DFT results

Compound, Space group, Theory, Result
Co2Pd2Fe intermetallic, "I4mm, no. 107", GGA-PBEsol, D_calc 10.37 g/cc; mean nearest-neighbour distance 2.501 Å; a 2.637 Å; length of lattice vector c 17.79 Å; average Fe-site bond length (12 nearest neighbors) 2.580 Å
Fe4Ir2GaSi (iron iridium gallium silicide), "P-4m2, no. 115", r2SCAN meta-GGA, D_calc 11.64 g/cc; mean nearest-neighbour distance 2.520 Å; a 4.137 Å; length of lattice vector c 5.882 Å; average Si-site bond length (8 nearest neighbors) 2.512 Å
V3O (vanadium oxide), "I-42m, no. 121", r2SCAN meta-GGA, D_calc 6.260 g/cc; mean nearest-neighbour distance 2.096 Å; a 9.333 Å; length of lattice vector c 4.113 Å; average O-site bond length (8 nearest neighbors) 2.253 Å
PtNi2Te3Se3, R3, r2SCAN+rVV10, D_calc 8.166 g/cc; mean nearest-neighbour distance 2.490 Å; a 6.541 Å; length of lattice vector c 15.35 Å; average Ni-site bond length (6 nearest neighbors) 2.494 Å